First-principles data

transition-state theory on RPBE//r2SCAN+rVV10 gives the reaction H* + Cl* → HCl(g) (recombinative desorption) at neighbouring atoms of two dimers in one row (Si-H and Ge-Cl) on Si(001)-(2×1):H surface, apart from the reacting sites (2.36 nm² simulation cell) (remark: r2SCAN+rVV10 missed its lab check on barriers; a lower path may exist; the saddle may be that of another motion) a log k (base 10, s⁻¹), 400 °C of -3.2, a log k (base 10, s⁻¹), 600 °C of 0.9, a log k (base 10, s⁻¹), 800 °C of 3.5 and a log k (base 10, s⁻¹), 1000 °C of 5.3.
transition-state theory on RPBE//r2SCAN+rVV10 predicts that the etch step *Rh + *O → RhO(g) (the Rh is an adatom, and takes O from the terrace) on Rh(111) with 1.0 O per nm² on its terrace (0.99 nm² cell) (remark: not checked against measurements; its electronic state is in doubt; r2SCAN+rVV10's magnetism here may be an artefact; the products lie above the transition state) has a base-10 logarithm of the rate constant over the barrier, in s⁻¹, at 25 °C of 7.0, a base-10 logarithm of the rate constant over the barrier, in s⁻¹, at 250 °C of 9.5 and a base-10 logarithm of the rate constant over the barrier, in s⁻¹, at 600 °C of 10.9.
transition-state theory on ωB97M-V//r2SCAN+rVV10 gives the etch step *Hf + *OH + HF(g) + H2O(g) → *Hf-F + H2O(g) + H2O(g) (HF turning OH into H2O, with H2O as the proton's relay) on hydroxylated m-HfO2(001) (7.6 bridging OH nm⁻²) (in-plane supercell area: 1.06 nm2) (remark: not checked against measurements; a lower path may exist; the barrier may be largely the molecule's release from another site; the products lie above the transition state) a log10 k (k in s⁻¹) at 25 °C, starting from the adsorbed state of 10.7, a log10 k (k in s⁻¹) at 250 °C, starting from the adsorbed state of 11.8 and a log10 k (k in s⁻¹) at 600 °C, starting from the adsorbed state of 12.3.
transition-state theory on r2SCAN+rVV10 gives the reaction PH2C(CH3)3(g) → PHC(CH3)3* + H* (dissociative adsorption) at two bonded surface atoms (bare Ge and bare Ge) on otherwise H-covered Ge(110) (1.36 nm² cell) (remark: this method missed its lab check on barriers) a log10 k (s⁻¹) for barrier crossing from the adsorbed state, 300 °C of 5.1, a log10 k (s⁻¹) for barrier crossing from the adsorbed state, 400 °C of 6.3 and a log10 k (s⁻¹) for barrier crossing from the adsorbed state, 500 °C of 7.2.
transition-state theory on HSE06-D3(BJ)//r2SCAN+rVV10 predicts that the reaction O-MoCl4* + AlHMe2 → O-MoHCl3* + AlMe2Cl (ligand swap with a co-reactant; following O-H* + MoCl5 → O-MoCl4* + HCl; the grafted Mo is bonded to one O of the surface) on OH-terminated α-cristobalite SiO2(101), 4.9 single SiOH/nm² (1.63 nm² simulation cell) (remark: not checked against measurements; a lower path may exist; the products lie above the transition state) has a log10 k (s⁻¹) for barrier crossing from the adsorbed state, 100 °C of 11.7, a log10 k (s⁻¹) for barrier crossing from the adsorbed state, 200 °C of 11.8, a log10 k (s⁻¹) for barrier crossing from the adsorbed state, 300 °C of 11.9 and a log10 k (s⁻¹) for barrier crossing from the adsorbed state, 400 °C of 12.0.
transition-state theory on rev-vdW-DF2//r2SCAN+rVV10 gives the reaction MoCl5 → MoCl4* + Cl* (dissociative adsorption) on clean (111) surface of Au (1.16 nm² simulation cell) (remark: r2SCAN+rVV10 missed its lab check on barriers) a log10 k (s⁻¹) for barrier crossing from the adsorbed state, 100 °C of 7.1, a log10 k (s⁻¹) for barrier crossing from the adsorbed state, 200 °C of 8.2, a log10 k (s⁻¹) for barrier crossing from the adsorbed state, 300 °C of 9.0 and a log10 k (s⁻¹) for barrier crossing from the adsorbed state, 400 °C of 9.5.
transition-state theory on RPBE//r2SCAN+rVV10 gives the reaction Hf-N-H* + BCl3 → Hf-N-BCl2* + HCl (next cycle's ligand exchange; following N-H* + HfCl4 → N-HfCl3* + HCl and then N-HfCl3* + NH3 → N-HfCl2(NH2)* + HCl and then N-HfCl2(NH2)* + NH3 → N-HfCl(NH2)2* + HCl and then N-HfCl(NH2)2* + NH3 → N-Hf(NH2)3* + HCl; the grafted Hf is bonded to one N and two NH2 of the surface) on β-Si3N4(0001) surface with 6.0 NH2/nm² and 6.0 NH/nm² (1.50 nm² simulation cell) (remark: r2SCAN+rVV10 missed its lab check on barriers; the products lie above the transition state) a log10 k (s⁻¹) for barrier crossing starting from an intermediate, 100 °C of 5.0, a log10 k (s⁻¹) for barrier crossing starting from an intermediate, 200 °C of 6.9, a log10 k (s⁻¹) for barrier crossing starting from an intermediate, 300 °C of 8.2 and a log10 k (s⁻¹) for barrier crossing starting from an intermediate, 400 °C of 9.1.
transition-state theory on r2SCAN+rVV10 predicts that the reaction SiH2Cl2(g) → SiHCl2* + H* (dissociative adsorption) at the two atoms of the upper terrace's last dimer (bare Si and bare Si) on clean Si(001)-2×1 with rebonded SB steps (4.73 nm² cell) (remark: this method missed its lab check on barriers; the steps were kept buckled, though a level form with spins is lower in some methods) has a log10 k (s⁻¹) for barrier crossing from the adsorbed state, 800 °C of 10.1 and a log10 k (s⁻¹) for barrier crossing from the adsorbed state, 1000 °C of 10.4.
transition-state theory on RPBE//r2SCAN+rVV10 gives the reaction O-HfCl3* + H2O → O-HfCl2(OH)* + HCl (co-reactant's ligand exchange; following O-H* + HfCl4 → O-HfCl3* + HCl; the grafted Hf is bonded to one O and two OH of the surface) on hexagonal La2O3(0001) hydroxylated to 10.0 OH/nm² (1.20 nm² simulation cell) (remark: r2SCAN+rVV10 missed its lab check on barriers; a higher saddle may lie on the way; a lower path may exist; the barrier may be largely the molecule's release from another site) a log10 k (s⁻¹) for barrier crossing from the adsorbed state, 400 °C of 2.3.
transition-state theory on HSE06-D3(BJ)//r2SCAN+rVV10 predicts that the reaction As (adatom) + Si (top layer) → As (top layer) + Si (adatom) (an adatom's exchange into the top layer) on clean strained-Si (001) surface (2×1, −3.0% in-plane strain) (2.22 nm² simulation cell) (remark: not checked against measurements; a bare dimer is flat rather than buckled in some state) has a log k (base 10, s⁻¹), 400 °C of 4.5, a log k (base 10, s⁻¹), 600 °C of 6.4, a log k (base 10, s⁻¹), 800 °C of 7.6 and a log k (base 10, s⁻¹), 1000 °C of 8.4.
transition-state theory on RPBE//r2SCAN+rVV10 gives the reaction AsH3(g) → AsH2* + H* (dissociative adsorption; AsH2 goes to the Si atom and H to the Sb atom) at the two atoms of one dimer (bare Si and bare Sb) on clean Si(001)-(2×1) (2.36 nm² simulation cell) (remark: r2SCAN+rVV10 missed its lab check on barriers; a barrierless path may exist; a lower path may exist; the adsorbed state is at another site) a log10 k (s⁻¹) for barrier crossing from the adsorbed state, 400 °C of 5.6, a log10 k (s⁻¹) for barrier crossing from the adsorbed state, 600 °C of 7.4 and a log10 k (s⁻¹) for barrier crossing from the adsorbed state, 800 °C of 8.5.
transition-state theory on rev-vdW-DF2//r2SCAN+rVV10 gives the reaction Hf(NMe2)4 → Hf(NMe2)3* + NMe2* (dissociative adsorption) on bare Ru(0001) (1.01 nm² cell) (remark: r2SCAN+rVV10 missed its lab check on barriers; crowded by its periodic images) a log10 k (s⁻¹) for barrier crossing from the adsorbed state, 100 °C of 4.4, a log10 k (s⁻¹) for barrier crossing from the adsorbed state, 200 °C of 6.2, a log10 k (s⁻¹) for barrier crossing from the adsorbed state, 300 °C of 7.4 and a log10 k (s⁻¹) for barrier crossing from the adsorbed state, 400 °C of 8.2.
transition-state theory on HSE06-D3(BJ)//r2SCAN+rVV10 predicts that the reaction NH3(g) → NH2* + H* (dissociative adsorption; NH2 goes to the Ga atom and H to the N atom) at two bonded surface atoms (bare Ga and bare N) on clean Al0.25Ga0.75N (10-10) (1.29 nm² simulation cell) (remark: r2SCAN+rVV10 missed its lab check on barriers; one random arrangement of the alloy; the adsorbed state is at another site) has a log10 k (s⁻¹) for barrier crossing from the adsorbed state, 700 °C of 7.8, a log10 k (s⁻¹) for barrier crossing from the adsorbed state, 900 °C of 8.8 and a log10 k (s⁻¹) for barrier crossing from the adsorbed state, 1100 °C of 9.5.
transition-state theory on r2SCAN+rVV10 gives the ligand transfer F* + Hhfac → hfac* + HF, which hands hfac to a top Al atom (originally bonded to 6 F) on α-AlF3(01-12) at its sixfold site (1.92 nm² cell) (remark: this method missed its lab check on barriers) a log10 k (k in s⁻¹) at 150 °C, starting from the adsorbed state of -2.4, a log10 k (k in s⁻¹) at 250 °C, starting from the adsorbed state of 0.6 and a log10 k (k in s⁻¹) at 350 °C, starting from the adsorbed state of 2.7.
transition-state theory on ωB97M-V//r2SCAN+rVV10 with a CCSD(T) cluster correction gives the reaction C2H5* → H* + C2H4(g) (β-hydride elimination; the group's β H atom goes to the C atom that bore the alkyl) at two neighbouring atoms of a step's edge (C-C2H5 and C-H) on otherwise H-passivated 4H-SiC(0001) surface with bilayer-high steps (2.62 nm² simulation cell) (remark: not checked against measurements; a lower path may exist) a log k (base 10, s⁻¹), 1100 °C of 1.4, a log k (base 10, s⁻¹), 1350 °C of 3.5 and a log k (base 10, s⁻¹), 1600 °C of 5.0.
transition-state theory on r2SCAN+rVV10 gives the reaction SiH2Cl2(g) → SiH2Cl* + Cl* (dissociative adsorption; SiH2Cl goes to the Si atom and Cl to the Ga atom) at the two atoms of one dimer (bare Si and bare Ga) on otherwise H-covered Si(001)-2×1 (2.36 nm² cell) (remark: this method missed its lab check on barriers) a log10 k (s⁻¹) for barrier crossing from the adsorbed state, 800 °C of 10.1 and a log10 k (s⁻¹) for barrier crossing from the adsorbed state, 1000 °C of 10.5.
transition-state theory on HSE06-D3(BJ)//r2SCAN+rVV10 predicts that the reaction Pb (adatom) + Ge (top layer) → Pb (top layer) + Ge (adatom) (an adatom's exchange into the top layer) on clean Si(001)-2×1, with its top layer of Ge (2.36 nm² cell) (remark: not checked against measurements; a spin crossing wasn't calculated; a structure isn't fully relaxed; its electronic state is in doubt) has a log k (base 10, s⁻¹), 400 °C of 2.0, a log k (base 10, s⁻¹), 600 °C of 4.6, a log k (base 10, s⁻¹), 800 °C of 6.2 and a log k (base 10, s⁻¹), 1000 °C of 7.3.
transition-state theory on rev-vdW-DF2//r2SCAN+rVV10 gives the reaction MoCl4* → MoCl3* + Cl* (further dissociation; following MoCl5 → MoCl4* + Cl*; the grafted Mo is bonded to four W of the surface) on bare W(110) (1.13 nm² cell) (remark: not checked against measurements) a log k (base 10, s⁻¹), 100 °C of 11.6, a log k (base 10, s⁻¹), 200 °C of 11.8, a log k (base 10, s⁻¹), 300 °C of 11.9 and a log k (base 10, s⁻¹), 400 °C of 12.0.
transition-state theory on RPBE//r2SCAN+rVV10 gives the reaction H* + H* → H2(g) (recombinative desorption) at the two atoms of one dimer (Si-H and Ge-H) on otherwise clean Si0.75Ge0.25(001)-(2×1) coherently strained to Si (−1.0% strain) (2.36 nm² simulation cell) (remark: r2SCAN+rVV10 missed its lab check on barriers; a higher saddle may lie on the way; one random arrangement of the alloy; other bonds change too; the surface rearranged as it relaxed) a log k (base 10, s⁻¹), 400 °C of 0.5, a log k (base 10, s⁻¹), 600 °C of 3.5, a log k (base 10, s⁻¹), 800 °C of 5.4 and a log k (base 10, s⁻¹), 1000 °C of 6.7.
transition-state theory on RPBE//r2SCAN+rVV10 predicts that the reaction P (adatom) + As (top layer) → P (top layer) + As (adatom) (an adatom's exchange into the top layer) on clean AlAs (110) (1.36 nm² simulation cell) (remark: not checked against measurements; a lower path may exist) has a log k (base 10, s⁻¹), 400 °C of 6.6, a log k (base 10, s⁻¹), 550 °C of 7.8 and a log k (base 10, s⁻¹), 700 °C of 8.5.
transition-state theory on RPBE//r2SCAN+rVV10 gives the reaction H* + H* → H2(g) (recombinative desorption) at a threefold atom at the trench's edge and the dimer atom that it bears (Ga-H and As-H) on β2(2×4) reconstruction of otherwise bare GaAs(001) (2.55 nm² simulation cell) (remark: r2SCAN+rVV10 missed its lab check on barriers; a higher saddle may lie on the way) a log k (base 10, s⁻¹), 400 °C of 3.0, a log k (base 10, s⁻¹), 550 °C of 4.9 and a log k (base 10, s⁻¹), 700 °C of 6.2.
transition-state theory on r2SCAN+rVV10 predicts that the reaction O-H* + SiMe3(NMe2) → O-SiMe3* + HNMe2 (first ligand exchange) on hydroxylated α-Al2O3(0001), with 5.1 terminal OH and 5.1 bridging OH per nm² (1.37 nm² simulation cell) (remark: this method missed its lab check on barriers) has a log10 k (s⁻¹) for barrier crossing from the adsorbed state, 100 °C of 2.9, a log10 k (s⁻¹) for barrier crossing from the adsorbed state, 200 °C of 4.9, a log10 k (s⁻¹) for barrier crossing from the adsorbed state, 300 °C of 6.3 and a log10 k (s⁻¹) for barrier crossing from the adsorbed state, 400 °C of 7.2.